DFT results

AlMg14Mn (P-6m2); DFT (r2SCAN); states at the Fermi level 0.36 per eV per atom
NiPdSe4V (Imma); DFT (r2SCAN); states at the Fermi level 0.42 per eV per atom
MoWZr (Imma); DFT (r2SCAN); states at the Fermi level 0.46 per eV per atom
Al2GaPd8 (C2/m); DFT (r2SCAN); states at the Fermi level 0.34 per eV per atom
RhTe5 (Cmmm); r2SCAN+rVV10; states at the Fermi level 0.37 per eV per atom
NiRu3As8 (P2/m); DFT (r2SCAN); states at the Fermi level 0.38 per eV per atom
Np2PaRb3Te6 (C2/m); r2SCAN+rVV10; states at the Fermi level 0.48 per eV per atom
AuPt2Y5 (I4/mcm); DFT (r2SCAN); states at the Fermi level 0.86 per eV per atom
Ge2VZr2 (P4/mbm); DFT (r2SCAN); states at the Fermi level 0.57 per eV per atom
Sc3RhGa5 (P-62m); DFT (r2SCAN); states at the Fermi level 0.28 per eV per atom
NbV6W2 (P-1); DFT (r2SCAN); states at the Fermi level 1.05 per eV per atom
Ge6Pd4Y5 (Immm); DFT (r2SCAN); states at the Fermi level 0.25 per eV per atom
Mg6RhSn2 (P-62m); DFT (r2SCAN); states at the Fermi level 0.37 per eV per atom
AuPdSe2 (R-3m); DFT (r2SCAN); states at the Fermi level 0.52 per eV per atom
Au2SSr6 (Pnnm); DFT (r2SCAN); states at the Fermi level 0.50 per eV per atom
AgCu2AlSe4 (I-42m); DFT (r2SCAN); states at the Fermi level 0.80 per eV per atom
CoSe5Y6 (C2/m); DFT (r2SCAN); states at the Fermi level 0.38 per eV per atom
Cu6FeZn3 (P21/m); DFT (r2SCAN); states at the Fermi level 0.34 per eV per atom
As2BaNiRh (I-4m2); DFT (r2SCAN); states at the Fermi level 0.81 per eV per atom
GaIn2Sc (P4/mmm); DFT (r2SCAN); states at the Fermi level 0.45 per eV per atom
Mg2Ag5Al3 (C2/m); DFT (r2SCAN); states at the Fermi level 0.25 per eV per atom
B2Ir2Tb (Fddd); DFT (r2SCAN); states at the Fermi level 0.41 per eV per atom
AuBi3Ga (Ima2); r2SCAN+rVV10; states at the Fermi level 0.29 per eV per atom
Ni4PdY (F-43m); DFT (r2SCAN); states at the Fermi level 0.96 per eV per atom